Computed values

We ran DFT (r2SCAN) on a hydrogen–cadmium defect pair ($\mathrm{H_{i}}$–$\mathrm{Cd_{In}}$) in indium phosphide (charge 0, C3v symmetry, local vibrational mode: the highest of 3 found about its light atoms, mainly a stretch of P-H) and found that its single-mode anharmonic fundamental ν$_{01}$ is 2331 cm⁻¹, its anharmonic wavenumber of the first overtone is 4603 cm⁻¹, its ν$_{anh}$(0→1) with D replacing H is 1685 cm⁻¹, its anharmonicity-corrected H/D isotopic wavenumber ratio is 1.383 and its percentage change in wavenumber from harmonic to anharmonic is -3.0 %.

When a vacancy of In next to interstitial H in CuAu-I ordered InGaAs2 (P-4m2) (In and Ga in alternate (001) planes (the real alloy is mostly random), charge -1, Cs symmetry, local vibrational mode: the highest of 3, mainly a stretch of As-H) is calculated with DFT (r2SCAN) (remark: a nearby empty level may soften the modes too much), the single-mode anharmonic fundamental ν$_{01}$ is 2057 cm⁻¹, the anharmonic wavenumber of the first overtone is 3999 cm⁻¹, the ν$_{anh}$(0→1) with D replacing H is 1488 cm⁻¹, the anharmonicity-corrected H/D isotopic wavenumber ratio is 1.383 and the percentage change in wavenumber from harmonic to anharmonic is -5.1 %.

We ran DFT (r2SCAN) on a hydrogen–carbon defect pair ($\mathrm{H_{i}}$–$\mathrm{C_{N}}$) in aluminum nitride (charge +1, Cs symmetry, local vibrational mode: the highest of 2, mainly a stretch of C-H) and found that its single-mode anharmonic fundamental ν$_{01}$ is 2834 cm⁻¹, its anharmonic wavenumber of the first overtone is 5527 cm⁻¹, its ν$_{anh}$(0→1) with D replacing H is 2110 cm⁻¹, its anharmonicity-corrected H/D isotopic wavenumber ratio is 1.343 and its percentage change in wavenumber from harmonic to anharmonic is -4.7 %.